First-principles data

Formula & Symmetry & System & Theory & Calculated bandgap energy [eV] \\
\hline
Y4FeRuNi2 & I4/mmm & -1.5% biaxial strain in the (110) plane & r²SCAN+rVV10 & 0.00 \\